With r2SCAN meta-GGA, we obtain for tetragonal Fe6CoSi (iron cobalt silicide) [P4/mmm, #123] a states at the Fermi level per eV per atom of its element (Fe 3d) of 0.53, a states at the Fermi level per eV per atom of its element (Co 3d) of 0.16 and a states at the Fermi level per eV per atom of its element (Si 3p) of 0.23.

Calculations on hexagonal intermetallic Hf3Mo2Ga3 [P6_3/mcm, #193] with r2SCAN meta-GGA yield a states at the Fermi level per eV per atom of its element (Hf 5d) of 0.38, a states at the Fermi level per eV per atom of its element (Mo 4d) of 0.67, a states at the Fermi level per eV per atom of its element (Ga 4s) of 0.013 and a states at the Fermi level per eV per atom of its element (Ga 4p) of 0.087.

Calculations on rhombohedral Cm2Rh3Cu [R-3m, #166] with r2SCAN meta-GGA yield a states at the Fermi level per eV per atom of its element (Cm 6d) of 0.50, a states at the Fermi level per eV per atom of its element (Cm 5f) of 0.090, a states at the Fermi level per eV per atom of its element (Rh 4d) of 0.83 and a states at the Fermi level per eV per atom of its element (Cu 3d) of 0.37.

With r2SCAN meta-GGA, we obtain for tetragonal Fe2Pd9Te (iron palladium telluride) [P4/mmm, #123] a states at the Fermi level per eV per atom of its element (Fe 3d) of 0.48, a states at the Fermi level per eV per atom of its element (Pd 4d) of 0.64, a states at the Fermi level per eV per atom of its element (Te 5s) of 0.051 and a states at the Fermi level per eV per atom of its element (Te 5p) of 0.85.

With r2SCAN meta-GGA, we obtain for tetragonal ZrCuSi (zirconium copper silicide) [I4/mmm, #139] a states at the Fermi level per eV per atom of its element (Zr 4d) of 0.59, a states at the Fermi level per eV per atom of its element (Cu 3d) of 0.10 and a states at the Fermi level per eV per atom of its element (Si 3p) of 0.13.

With r2SCAN meta-GGA, we obtain for Y3Fe8Ni [R-3m] a states at the Fermi level per eV per atom of its element (Y 4d) of 0.41, a states at the Fermi level per eV per atom of its element (Fe 3d) of 0.45 and a states at the Fermi level per eV per atom of its element (Ni 3d) of 0.20.

With r2SCAN meta-GGA, we obtain for hexagonal Hf2TaInC2 (hafnium tantalum indium carbide) [P6_3/mmc, #194] a states at the Fermi level per eV per atom of its element (Hf 5d) of 0.38, a states at the Fermi level per eV per atom of its element (Ta 5d) of 0.38, a states at the Fermi level per eV per atom of its element (In 5s) of 0.018, a states at the Fermi level per eV per atom of its element (In 5p) of 0.11 and a states at the Fermi level per eV per atom of its element (C 2p) of 0.036.

With r2SCAN meta-GGA, we obtain for Sc4GaGeN2 [P-6m2] a states at the Fermi level per eV per atom of its element (Sc 3d) of 0.65, a states at the Fermi level per eV per atom of its element (Ga 4s) of 0.031, a states at the Fermi level per eV per atom of its element (Ga 4p) of 0.34, a states at the Fermi level per eV per atom of its element (Ge 4s) of 0.012, a states at the Fermi level per eV per atom of its element (Ge 4p) of 0.19 and a states at the Fermi level per eV per atom of its element (N 2p) of 0.022.